First-principles data

Task: estimate the r²SCAN+rVV10 result for a surface O atom (bonded to 2 Hf, and to Si of the adsorbate; 0.1 Å above the adsorbate-free surface's top heavy atom) beside the adsorbed product of the step SiH2(NEt2)2 → SiH2(NEt2)* + NEt2* on pristine (-111) facet of m-HfO₂ (coverage 0.76 × 10¹⁴ cm⁻²) (remark: the product may have lower forms).
Answer: length of the shortest oxygen–hafnium bond 2.12 Å, O-Hf bond length (max) 2.26 Å and O–Si bond length to the adsorbate 1.62 Å